First-principles data

Task: estimate the PBEsol on r2SCAN geometries result for a recoiling Sb atom in Sb2Te3 (tetradymite structure, bonded to 6 Te, 140-atom cell at 0 K, at r2SCAN+rVV10's lattice, kicked about 3° off [0001], 53° from pointing at a bonded neighbour, on a line that passes 2.2 Å from the Te atom 4.8 Å ahead, one trajectory after a recoil of 4.38 eV) (remark: not checked against measurements).
Answer: stored energy of the relaxed damage 0.98 eV